[transition-state theory on rev-vdW-DF2] single Ge adatom on clean RuAl(110) (remark: the same calculation in r2SCAN+rVV10 missed its lab check on barriers; the prefactor is assumed, and may be tenfold off): k_hop per path along the easiest direction (T = 25 °C) = 0.00083 s⁻¹, k_hop per path along the easiest direction (T = 100 °C) = 1.3 s⁻¹, k_hop per path along the easiest direction (T = 250 °C) = 6000 s⁻¹, k_hop per path along the easiest direction (T = 400 °C) = 640000 s⁻¹
[transition-state theory on RPBE with r2SCAN+rVV10's prefactor] individual H atom on the (0001) surface of Mg (remark: the same calculation in r2SCAN+rVV10 missed its lab check on barriers): k_hop per path along the easiest direction (T = 25 °C) = 3.1e+10 s⁻¹, k_hop per path along the easiest direction (T = 100 °C) = 1.1e+11 s⁻¹, k_hop per path along the easiest direction (T = 250 °C) = 4.3e+11 s⁻¹
[transition-state theory on PBEsol with r2SCAN+rVV10's prefactor] a single Ta adatom on Mo(110) under 1.5% of biaxial tension (remark: not checked against measurements): k_hop per path along the easiest direction (T = 25 °C) = 500 s⁻¹, k_hop per path along the easiest direction (T = 100 °C) = 39000 s⁻¹, k_hop per path along the easiest direction (T = 250 °C) = 5.6e+06 s⁻¹, k_hop per path along the easiest direction (T = 400 °C) = 8.9e+07 s⁻¹
[transition-state theory on PBEsol] individual Ag atom on the (0001) surface of Zr (remark: the same calculation in r2SCAN+rVV10 missed its lab check on barriers; only a scale, as the barrier is under 3 kT): k_hop per path along the easiest direction (T = 25 °C) = 1.9e+11 s⁻¹, k_hop per path along the easiest direction (T = 100 °C) = 2.8e+11 s⁻¹, k_hop per path along the easiest direction (T = 250 °C) = 4.4e+11 s⁻¹, k_hop per path along the easiest direction (T = 400 °C) = 5.7e+11 s⁻¹
[transition-state theory on RPBE with r2SCAN+rVV10's prefactor] a single Au adatom on Cu(110) under 3% of biaxial tension (remark: not checked against measurements): k_hop per path along the easiest direction (T = 25 °C) = 8.9e+06 s⁻¹, k_hop per path along the easiest direction (T = 100 °C) = 9.9e+07 s⁻¹, k_hop per path along the easiest direction (T = 250 °C) = 1.5e+09 s⁻¹, k_hop per path along the easiest direction (T = 400 °C) = 7e+09 s⁻¹
[transition-state theory on r2SCAN+rVV10 with PBEsol's prefactor] individual Mn atom on the (10-10) surface of Ru (remark: this method missed its lab check on barriers; the slab's magnetism may be an artefact): k_hop per path along the easiest direction (T = 25 °C) = 1.5e+10 s⁻¹, k_hop per path along the easiest direction (T = 100 °C) = 4.4e+10 s⁻¹, k_hop per path along the easiest direction (T = 250 °C) = 1.6e+11 s⁻¹
[transition-state theory on RPBE with r2SCAN+rVV10's prefactor] a single Nb adatom on Pt(111) (remark: the same calculation in r2SCAN+rVV10 missed its lab check on barriers): k_hop per path along the easiest direction (T = 25 °C) = 2.9e+08 s⁻¹, k_hop per path along the easiest direction (T = 100 °C) = 2e+09 s⁻¹, k_hop per path along the easiest direction (T = 250 °C) = 1.8e+10 s⁻¹, k_hop per path along the easiest direction (T = 400 °C) = 6e+10 s⁻¹
[transition-state theory on HSE06//r2SCAN+rVV10 with r2SCAN+rVV10's prefactor] single Na adatom on Si(100)-(2×1), with one OH and one H on each dimer, and every OH on the same side of the row (remark: the same calculation in r2SCAN+rVV10 missed its lab check on barriers; may depend on the cell and k-mesh): k_hop per path along the easiest direction (T = 25 °C) = 490000 s⁻¹, k_hop per path along the easiest direction (T = 100 °C) = 1.2e+07 s⁻¹, k_hop per path along the easiest direction (T = 250 °C) = 4.4e+08 s⁻¹, k_hop per path along the easiest direction (T = 400 °C) = 3.3e+09 s⁻¹
[transition-state theory on rev-vdW-DF2 with r2SCAN+rVV10's prefactor] a single Ta adatom on graphene under 3% of biaxial tension (remark: the same calculation in r2SCAN+rVV10 missed its lab check on barriers; a closer site of lower spin may have been missed): k_hop per path along the easiest direction (T = 25 °C) = 1.3 s⁻¹, k_hop per path along the easiest direction (T = 100 °C) = 410 s⁻¹, k_hop per path along the easiest direction (T = 250 °C) = 290000 s⁻¹, k_hop per path along the easiest direction (T = 400 °C) = 1.1e+07 s⁻¹
[transition-state theory on r2SCAN+rVV10] a single F adatom on bare MgO(100) (remark: this method missed its lab check on barriers; only a scale, as the barrier is under 3 kT): k_hop per path along the easiest direction (T = 25 °C) = 1.8e+12 s⁻¹, k_hop per path along the easiest direction (T = 100 °C) = 2.1e+12 s⁻¹, k_hop per path along the easiest direction (T = 250 °C) = 2.5e+12 s⁻¹, k_hop per path along the easiest direction (T = 400 °C) = 2.7e+12 s⁻¹
[transition-state theory on rev-vdW-DF2] single Mo adatom on monolayer h-BN under 3% of biaxial tension (remark: the same calculation in r2SCAN+rVV10 missed its lab check on barriers; a barrier under about 0.01 eV isn't resolved; the prefactor is assumed, and may be tenfold off; only a scale, as the barrier is under 3 kT): k_hop per path along the easiest direction (T = 25 °C) = 5.1e+12 s⁻¹, k_hop per path along the easiest direction (T = 100 °C) = 6.7e+12 s⁻¹, k_hop per path along the easiest direction (T = 250 °C) = 9.8e+12 s⁻¹, k_hop per path along the easiest direction (T = 400 °C) = 1.3e+13 s⁻¹
[transition-state theory on PBEsol with r2SCAN+rVV10's prefactor] a single Ir adatom on Os(0001) (remark: the same calculation in r2SCAN+rVV10 missed its lab check on barriers): k_hop per path along the easiest direction (T = 25 °C) = 8.2 s⁻¹, k_hop per path along the easiest direction (T = 100 °C) = 1700 s⁻¹, k_hop per path along the easiest direction (T = 250 °C) = 770000 s⁻¹, k_hop per path along the easiest direction (T = 400 °C) = 2.3e+07 s⁻¹